Computed values

F8Na2PuSr (space group #119) by r2SCAN+U → cell volume per atom 14.3 Å³ per atom
CuNi3Rh (space group #11) by r²SCAN → E_form 0.05 eV atom⁻¹